Computed values

Calculations on InBaSiF (space group P4/nmm) with hybrid DFT (HSE06) yield a D(E) averaged from about 0.2 eV below to about 0.2 eV above EF of 0.099 states/eV per atom.
With DFT (PBEsol), we obtain for Tl2ZnF4 (thallium zinc fluoride) (space group I4/mmm) a lowest optical phonon frequency at Γ (imaginary shown as negative) of 32.96 1/cm, an average ε∞ of 3.663, a zero-frequency electronic refractive index (directional average) of 1.914 and a Δn (ne − no) of -0.007.
With r2SCAN+D3(BJ), we obtain for Pt2HfS5Se (space group P3m1) a volume per atom of 20.3 A^3/atom.
With hybrid DFT (HSE06), we obtain for AlBN2 (space group R3m) a calculated band-gap energy of 4.52 eV.
Calculations on TiSi3C4 (space group P-4m2) with DFT (PBEsol) (remark: doubtful) yield a total (electronic + ionic) dielectric constant of 14.7.
Calculations on 2H-BaNiO3 (space group P63/mmc) (+1.5% biaxial strain in the (10-10) plane) with DFT (r2SCAN) (remark: without LO-TO splitting) yield a highest Γ-point phonon frequency of 637 1/cm.
With PET-OMat-S+D3(BJ) (machine-learned potential), we obtain for Lu2S2BrI (space group Pmm2) a volume per atom of 29.1 A^3/atom.
With hybrid DFT (HSE06), we obtain for Sc2SbAsO6 (space group R3m) (-0.8% biaxial strain in the (10-10) plane) a volume per atom of 14.6 A^3/atom.
Calculations on Sr2Zn3Ge (space group R-3m) with DFT (PBEsol) yield a density ρ of 5.780 g/cm3, a mean distance to the closest neighbouring atom of 2.955 Å, a cell length a of 5.561 Å, a c-axis lattice parameter of 14.29 Å and a mean distance between the zinc site and the 12 closest atoms of 3.072 Å.
With DFT (r2SCAN), we obtain for PbCd3S4 (lead cadmium sulfide) (space group Cm) (+1% biaxial strain in the (100) plane) a volume per atom of 26.4 A^3/atom.
Calculations on V2MoRe (space group F-43m) with DFT (r2SCAN) yield a formation energy of -0.28 eV atom⁻¹.
With hybrid DFT (HSE06), we obtain for PtSiS (space group Pca21) a calculated band-gap energy of 1.81 eV.
Calculations on intermetallic Nb3TiRh2 (space group P4mm) with r2SCAN+SOC yield a D(E) averaged from about 0.2 eV below to about 0.2 eV above EF of 0.906 states/eV per atom.
With GW (G₀W₀@r2SCAN), we obtain for Ge3N4 (space group I-43d) a calculated band-gap energy of 3.64 eV.
Calculations on Tl2CdZnF6 (thallium cadmium zinc fluoride) (space group P4/mmm) (at 2 GPa) with hybrid DFT (HSE06) yield a calculated band-gap energy of 5.08 eV.
With PBE0, we obtain for MgHgZn2Te4 (magnesium mercury zinc telluride) (space group P3m1) (-2% biaxial strain in the (0001) plane) a volume per atom of 30.8 A^3/atom.